θ-Al2O3 [C2/m, No. 12], Mg_Al–Si_Al pair, charge -1, spin 1/2, on the Al site with 4 O at a mean 1.77 Å and the Al site with 6 O at a mean 1.93 Å, about C1 symmetry, nucleus: O with 1 Si at 1.77 Å and 3 Al at 1.96 to 2.03 Å, 1.77 Å from the atom with the most spin by HSE06 hybrid DFT (remark: this charge is never the stable one) => N_p↑ − N_p↓ in the atom's PAW sphere 0.043 electrons